Simulation summary

- TiMoN (Imma): r²SCAN+SOC volume 12.0 Å³ per atom